{"formula": "Ba2MgBi2", "sg": "Cmc2_1", "case": "(110) slab, 9.6 Å thick", "xc": "DFT-PBEsol", "ionization potential [eV]": 2.92}